Computed values

Formula	Symmetry	Case	Functional	Remark	Result
amorphous Ga-Zn-O with Ga:Zn = 1:2	-	O atom (bonded to 1 Ga and 3 Zn at 1.85 to 2.08 Å), quenched, defect-free, sample ID 6	r²SCAN with semicore states	such values missed their lab check; a learned potential made the glass	quadrupole coupling C_Q of ¹⁷O -2.18 MHz
Al-for-Co substitution at the CSL interface of B20 CoSi(001) and TiN(111) (N-terminated)	-	solute replacing Co, d = 0.4 Å from the interface plane, solute density 1/1.15 nm⁻², coincidence cell 6:15, twist 0°, ε(TiN) = 1.5%, -2.4%	DFT-r2SCAN	not checked against measurements; an idealized interface, with no sites tried inside the TiN; r2SCAN probably overstates its magnetism; may not be fully relaxed; the host has moments that may be an artifact; the interface was relaxed in a higher electronic state	segregation energy from a substitutional site in bulk CoSi (negative if bound) -1.92 eV
cleavage of the B–O bond in the borosilicate glass model cluster B(OH)$_{2}$–OSi(OH)$_{3}$ by aqueous H$_{3}$PO$_{4}$ in the presence of H$_{3}$O⁺	-	with 3 extra water molecules treated explicitly, 1 mol L⁻¹ preassembled etchant, via an associative pathway	r²SCAN-D4/SMD//B3LYP-D4	this method missed its lab check	Gibbs energy of the reactant complex relative to the separated reactants (25 °C) 15.1 kJ/mol; Gibbs energy of the first transition state relative to the separated reactants (B-O forms, 25 °C) 49.3 kJ/mol; Gibbs energy of the first intermediate relative to the separated reactants (adduct, 25 °C) 34.0 kJ/mol; Gibbs energy of the second intermediate relative to the separated reactants (adduct, 25 °C) 57.7 kJ/mol; Gibbs energy of the product complex relative to the separated reactants (25 °C) 36.9 kJ/mol
Ta(CH$_{3}$)$_{3}$Cl + CH$_{3}$Cl abstraction channel of the gas-phase Ta(CH$_{3}$)$_{3}$Cl$_{2}$ + CH$_{3}$ reaction	-	-	ωB97M-V//ωB97X-D3(BJ)	-	Eckart tunneling factor at the highest transition state (100 °C) 1.3; Eckart tunneling factor at the highest transition state (200 °C) 1.2; Eckart tunneling factor at the highest transition state (300 °C) 1.1; Eckart tunneling factor at the highest transition state (400 °C) 1.1
cubic Ca1 F2	Fm-3m, No. 225	diffusion of interstitial platinum, path: the lowest for long-range travel, charge 0	DFT-r2SCAN	a rival form or path lies close; not checked against measurements	migration volume (positive if pressure raises the barrier) -0.9 Å³; slope of the migration barrier with tensile biaxial strain in the (001) plane (minimum over orientations) -15 meV/%; slope of the migration barrier with tensile biaxial strain in the (001) plane (maximum over orientations) 21 meV/%; slope of the migration barrier with tensile strain under uniaxial stress along [110] (minimum over orientations) -39 meV/%; slope of the migration barrier with tensile strain under uniaxial stress along [110] (maximum over orientations) 48 meV/%
Si–Sn bond cleavage in SiH$_{2}$(OH)-SnH$_{3}$ (a cluster model of SiGeSn) by F⁻ in aqueous solution	-	3 additional explicit H₂O, etchant at 1 mol L⁻¹, associative reaction path	ωB97M-V/C-PCM//B3LYP-D4	this method missed its lab check	Gibbs energy of the reactant complex relative to the separated reactants (25 °C) 24.6 kJ/mol; Gibbs energy of the first intermediate relative to the separated reactants (adduct, 25 °C) 20.2 kJ/mol; Gibbs energy of the second intermediate relative to the separated reactants (with the bond broken and a new group on the center, 25 °C) -25.4 kJ/mol; Gibbs energy of the third transition state relative to the separated reactants (H transfer, 25 °C) 2.4 kJ/mol; Gibbs energy of the product complex relative to the separated reactants (25 °C) -51.7 kJ/mol
amorphous InGaZnO4 with 6.9 OH per nm²	-	loss peak (mostly the Si-H stretch of SiH3 bonded to O; the lower in wavenumber of 2 such) in the infrared difference spectrum (after less before, reacting groups only, field normal to the surface, 20 cm-1 line width) of the step O-H* + O-SiH3* → (O)2SiH2* + H2 (earlier: SiH3(NiPr2) binds at O-H and loses NiPr2 as HNiPr2), 1.2 nm² cell	r²SCAN+rVV10	such values missed their lab check in r2SCAN+rVV10; one small patch, and a learned potential made the glass; the product may have lower forms	harmonic wavenumber 2166 cm-1
monoclinic ZrO$_{2}$	-	nearest-neighbor N$_{O}$–Ca$_{Zr}$ pair, charge +2, spin 1/2, on the O site with 3 Zr at a mean 2.09 Å, about C1 symmetry, nucleus: O with 1 N at 1.33 Å, 2 Zr at 2.22 to 2.49 Å and 1 Ca at 2.30 Å, 1.33 Å from the atom with the most spin	DFT-HSE06	-	net p spin on the atom (in its PAW sphere) 0.135 electrons
amorphous InGaZnO_x (In/Ga/Zn molar ratio 3/2/1)	-	In atom (bonded to 6 O; 2.74 Å from the defect) at interstitial H (charge -1; as a hydroxyl; nearest metals Ga at 2.4 Å, Ga at 2.5 Å, Zn at 2.5 Å, In at 2.7 Å and In at 2.7 Å)	DFT-r2SCAN	such values missed their lab check, which had only other elements; a learned potential made the glass; it may ionize in a larger cell; metals trap two of the electrons, and in HSE06 such forms are almost never as stable as charge +1	quadrupole coupling C_Q of ¹¹⁵In 155 MHz; field-gradient asymmetry η 0.76
W on Hf's site near the interface of amorphous HfO2 on amorphous SiO2	-	0.3 Å into the amorphous HfO2 from interface 2, at a site bonded to 7 O, Fermi level at the VBM of amorphous HfO2, against bcc W and hcp Hf	DFT-HSE06	one site in one model; not converged with the cell's size; a hybrid's energy for a metal is a doubtful reference; not checked against measurements	formation energy (charge +2) 0.43 eV; formation energy (charge +1) 2.99 eV
amorphous In-Zn-O with In:Zn = 1:5	-	O atom (bonded to 1 In and 3 Zn; 2.96 Å from the defect) at an O vacancy with one H 4.0 Å away (charge -1; as H on metal; the missing O was bonded to 4 Zn; the metals nearest to the vacant site are In at 1.9 Å, Zn at 2.0 Å, Zn at 2.0 Å, Zn at 2.0 Å and In at 3.2 Å)	LAK on r²SCAN geometries	such values missed their lab check; a learned potential made the glass; it may ionize in a larger cell; metals trap two of the electrons, and in HSE06 such forms are almost never as stable as charge +1	quadrupole coupling C_Q of ¹⁷O 3.11 MHz
hydroxylated hexagonal La2O3(0001), with 10.0 OH per nm²	-	band of the symmetric C-H stretch of CH3 bonded to Si (3 modes per cell) at the reacting site after the step O-H* + SiMe3(NMe2) → O-SiMe3* + HNMe2, 1.2 nm² cell	r²SCAN+rVV10	such values missed their lab check in r2SCAN+rVV10; one of several forms of this termination; the product may have lower forms	harmonic wavenumber (intensity-weighted mean) 2994 cm-1; anharmonic wavenumber (Morse estimate) 2865 cm-1; harmonic wavenumber with D in place of H 2152 cm-1
β-Si$_{3}$N$_{4}$(0001) with NH$_{2}$ and NH coverages of 6.0 and 6.0 nm⁻²	-	band of the antisymmetric C-H stretch of CH3 bonded to N (one mode per cell) at the reacting site after the step N-Hf(NH2)(NEtMe)2* + NH3 → N-Hf(NH2)2(NEtMe)* + HNEtMe (earlier: Hf(NEtMe)4 binds at N-H and loses NEtMe as HNEtMe, then NH3 replaces the grafted group's NEtMe with NH2, releasing HNEtMe), simulation cell of 1.5 nm²	DFT-PBEsol	not checked against measurements; the product may have lower forms; rough, from few k-points	infrared intensity (per cell, summed over both in-plane directions) 23 km/mol
amorphous InGaZnO_x (In/Ga/Zn molar ratio 2/1/3)	-	In atom (bonded to 5 O; to 6 O without the defect; 2.50 Å from the defect) at an O vacancy (charge 0; the missing O was bonded to 2 In and 2 Zn; nearest metals Zn at 1.4 Å, In at 1.8 Å, Zn at 1.9 Å, In at 2.5 Å and In at 3.5 Å)	HSE06 on r²SCAN geometries	such values missed their lab check, which had only other elements; a learned potential made the glass	quadrupole coupling C_Q of ¹¹⁵In 169 MHz
Cl/Ge(001)-(2×1), Cl-covered everywhere but the reaction site	-	reaction NH3(g) → NH2* + H* (dissociative adsorption) at the two atoms of one dimer (bare Ge and bare Ge), surface supercell of 2.56 nm²	HSE06-D3(BJ)//r²SCAN+rVV10 with a ωB97M-V cluster correction	not checked against measurements	adsorption energy before reaction (negative if bound) -1.89 eV; reaction energy (from the separated reactants to the product) -1.30 eV
the reaction Rh(EtCp)(cod)* + H* → Rh(cod)* + EtCpH* on Rh(111) precovered with 10.2 H per nm²	-	1.57 nm² cell, EtCpH: 1-ethylcyclopentadiene, cod: 1,5-cyclooctadiene	harmonic transition-state theory on r²SCAN+rVV10//rev-vdW-DF2	the same calculation in rev-vdW-DF2 missed its lab check on clean surfaces' barriers; the barrier may be too high, as the path starts above the reactants' lowest state; the path may rise further; a lower path may have been missed; only an estimate, as no saddle converged; the slab's lower magnetic state isn't used; may be too fast, as any rise to the separated fragments isn't counted	log10 of the forward rate constant in s⁻¹ (200 °C, per site at unit coverages) 1.0; log10 of the forward rate constant in s⁻¹ (300 °C, per site at unit coverages) 3.0; log10 of the forward rate constant in s⁻¹ (400 °C, per site at unit coverages) 4.5
a-SiO$_{2}$ with 1.4 free OH/nm²	-	ligand transfer O* + POCl3 → O-POCl2* + Cl*, which hands Cl to a top Si atom (originally bonded to 4 O), cell area 1.45 nm²	rev-vdW-DF2//r²SCAN+rVV10	not checked against measurements; a lower path may exist; one patch of a glass that a learned potential made; the site is in a strained three-membered ring; the surface is metastable, as it has a lower form	activation barrier (from the adsorbed state) 2.18 eV; transition-state energy (relative to the separated reactants) 1.45 eV; reverse barrier 3.12 eV; overall barrier (largest rise from any state to a later one) 2.18 eV
ferroelectric Pca2_1 Hf$_{0.5}$Zr$_{0.5}$O$_{2}$(001) film sandwiched between W(110) electrodes under short-circuit conditions	-	8 cation monolayers, chemically ordered alloy, epitaxially strained bcc W, ideal abrupt monodomain, nonpolar reference cubic fluorite, Mo substituted for the electrode metal in the plane next to the film at the top interface	PBEsol on r²SCAN+rVV10 geometries	not checked against measurements; such voltages were far off in lab checks, mostly with the wrong sign	built-in voltage (top electron barrier minus bottom, at zero displacement field) -0.13 V
amorphous Ga-Zn-O with Ga:Zn = 1:1	-	O atom (bonded to 1 Ga and 2 Zn at 1.83 to 1.99 Å) (the higher in coupling of 2 such), quenched, defect-free, sample ID 7	r²SCAN with semicore states	such values missed their lab check; a learned potential made the glass	quadrupole coupling C_Q of ¹⁷O 3.89 MHz
freestanding (-111)-oriented monoclinic Hf$_{0.5}$Zr$_{0.5}$O$_{2}$ (P21/c) thin film with a thickness of 6 cation layers	-	Hf and Zr in alternate planes, 2×1 cell, bare, doped with 1 Si for Hf per 88 Å² cell, dopants in the outermost cation layer	PBEsol on r²SCAN+rVV10 geometries	the same calculation in r2SCAN+rVV10 missed its lab check	segregation energy from the film's middle (negative if favorable) -1.232 eV per Si
Cu$_{2}$O (111) surface, no adsorbates	-	reaction Cu(CF3COO)* + H* (on O) → Cu vacancy holding 1 H + Cu(CF3COO)(g) at a top Cu atom (originally bonded to 1 O), cell area 1.24 nm²	rev-vdW-DF2//r²SCAN+rVV10	not checked against measurements; its electronic state is in doubt	desorption energy of the etch product 3.47 eV
Ga vacancy near the interface between SiO$_{2}$ and GaN(1-100)	-	depth 6.3 Å in GaN from interface 1, 4 N nearest neighbours	DFT-HSE06	one site in one model; this method missed its lab check	transition level above valence band of GaN (0/-1) 1.44 eV; transition level below conduction band of GaN (0/-1) 1.77 eV; transition level above valence band of amorphous SiO2 (0/-1) 2.34 eV; transition level below conduction band of amorphous SiO2 (0/-1) 5.14 eV; transition level above valence band of GaN (-1/-2) 1.85 eV; transition level below conduction band of GaN (-1/-2) 1.36 eV
O-decorated V_As near the interface between Al$_{2}$O$_{3}$ and cation-terminated In$_{0.5}$Ga$_{0.5}$As(001)	-	In$_{0.5}$Ga$_{0.5}$As side, 2.0 Å from interface 1, i.e. the upper (001) face of In$_{0.5}$Ga$_{0.5}$As with cation termination meeting Al$_{2}$O$_{3}$	DFT-r2SCAN	one site in one model; includes a wider rearrangement of the stack; not checked against measurements	passivation reaction energy (negative if exothermic) exchanging atoms with O2 molecules (Fermi level at mid-gap of In0.5Ga0.5As) -3.24 eV; passivation reaction energy (negative if exothermic) from H2O, releasing H2 (Fermi level at mid-gap of In0.5Ga0.5As) -0.76 eV
gaseous V2F10 in the saturated vapor over solid VF5	-	chain structure, space group Pnma, 8 formula units per primitive cell	rev-vdW-DF2	this method missed its lab check on differences between like compounds; melting and decomposition are ignored; this functional's sublimation energies depend on the pseudopotentials	mole fraction (at the temperature where the vapor pressure is 1 Torr) 2.1e-06